Calculated properties

| crystal | case | functional | remark | result |
|---|---|---|---|---|
| protolytic elimination of HCl from GeCl(NH2)3 + NH3 to form Ge(NH2)4 in the gas phase | - | PW6B95-D3(BJ)//ωB97X-D3(BJ) | the same calculation in ωB97M-V missed its lab check on activation energies | transition-state enthalpy at 298 K (relative to the separated reactants, singlet path, step 1 of 2) 21.7 kJ/mol |
| gas-phase silylation Pt(CH3)3Cp + SiH4 → Pt(SiH3)(CH3)2Cp + CH4 | - | PBE0-D3(BJ)//ωB97X-D3(BJ) | not checked against measurements; part of the path wasn't followed, so the barrier may be higher; a lower saddle may exist; one step's saddle wasn't found in DFT | transition-state enthalpy at 298 K (relative to the separated reactants, singlet path, step 1 of 2) 122.0 kJ/mol |
| gas-phase reaction Ru(C2H5)Cp(CO)2 + C6H5OH → Ru(OC6H5)Cp(CO)2 + C2H6 | second reactant: a molecular model of a phenolic hydroxyl; surface modeled: an oxidised carbon mask, or a resist | r2SCAN-D4//ωB97X-D3(BJ) | not checked against measurements | transition-state enthalpy at 298 K (relative to the separated reactants, singlet path, step 1 of 2) 129.0 kJ/mol |
| ligand exchange Ir(hfac)(CO)2 + AlCl3 → IrCl(CO)2 + Al(hfac)Cl2 in the gas phase | hfac: hexafluoroacetylacetonate | PW6B95-D3(BJ)//ωB97X-D3(BJ) | not checked against measurements | transition-state enthalpy at 298 K (relative to the separated reactants, singlet path, step 2 of 2) -74.0 kJ/mol |
| ligand redistribution TaI5(g) + BCl3(g) → TaClI4(g) + BCl2I(g) | - | PBE0-D3(BJ)//ωB97X-D3(BJ) | not checked against measurements | transition-state enthalpy at 298 K (relative to the separated reactants, singlet path, step 2 of 2) 10.7 kJ/mol |
| the gas-phase ligand exchange Pt(acac)2 + BCl3 → Pt(acac)Cl + BCl2OC(CH3)(CHC(CH3)(O)) | acac: acetylacetonate | PBE0-D3(BJ)//ωB97X-D3(BJ) | not checked against measurements | transition-state enthalpy at 298 K (relative to the separated reactants, singlet path, step 2 of 2) -2.4 kJ/mol |
| the gas-phase ligand exchange Ni(dmap)2 + Si2H6 → NiH(dmap) + CH3N(CH3)CH2CH(CH3)OSiH2SiH3 | dmap: 1-dimethylamino-2-propoxide | ωB97M-V//ωB97X-D3(BJ) | not checked against measurements | transition-state enthalpy at 298 K (relative to the separated reactants, triplet path, step 2 of 2) 1.8 kJ/mol |
| gas-phase ligand exchange Rh(Me-amd)(CO)2 + AlCl3 → RhCl(CO)2 + Al(Me-amd)Cl2 | Me-amd: N,N'-dimethylacetamidinate | PW6B95-D3(BJ)//ωB97X-D3(BJ) | not checked against measurements | transition-state enthalpy at 298 K (relative to the separated reactants, singlet path, step 2 of 2) -117.5 kJ/mol |